{"compound": "RbNi4(PO4)3", "space_group": "Pnnm", "method": "r2SCAN+U", "formation energy [eV/atom]": -2.07}
{"compound": "YInBi2", "space_group": "P4/mmm, tetragonal", "method": "r2SCAN+rVV10", "formation energy [eV/atom]": -0.44}
{"compound": "Ti6CrRu5", "space_group": "Immm, orthorhombic", "method": "r²SCAN", "formation energy [eV/atom]": -0.68}
{"compound": "Rb3Cu2ZnF9", "space_group": "P-3m1, trigonal", "method": "r²SCAN", "formation energy [eV/atom]": -2.49}
{"compound": "Na2CoO3", "space_group": "C2/m", "method": "r2SCAN+U", "formation energy [eV/atom]": -1.40}
{"compound": "Pd8Ga2Si", "space_group": "C2/m", "method": "r²SCAN", "formation energy [eV/atom]": -0.55}
{"compound": "La4Ge2C", "space_group": "Cmce, orthorhombic", "method": "r²SCAN", "formation energy [eV/atom]": -0.66}
{"compound": "SrNiRuB2", "space_group": "I-4m2", "method": "r²SCAN", "formation energy [eV/atom]": -0.42}
{"compound": "Ra3NCl3", "space_group": "C2/m", "method": "r2SCAN+rVV10", "formation energy [eV/atom]": -2.04}
{"compound": "CsTlCrO4", "space_group": "P21/m, monoclinic", "method": "r²SCAN", "formation energy [eV/atom]": -1.85}
{"compound": "FeOsO4", "space_group": "I41md, tetragonal", "method": "r2SCAN+U", "formation energy [eV/atom]": -1.43}
{"compound": "Tl4Ag6S5", "space_group": "P31m, trigonal", "method": "r2SCAN+rVV10", "formation energy [eV/atom]": -0.18}
{"compound": "Cu4Au4Ga", "space_group": "I4/mmm", "method": "r²SCAN", "formation energy [eV/atom]": -0.03}
{"compound": "L12 VIr3", "method": "r²SCAN", "formation energy [eV/atom]": -0.54}
{"compound": "Sc6Mg23", "space_group": "Fm-3m, cubic", "method": "r²SCAN", "formation energy [eV/atom]": 0.04}
{"compound": "C6H21Cl3N2", "space_group": "P21, monoclinic", "method": "r2SCAN+rVV10", "formation energy [eV/atom]": -0.34}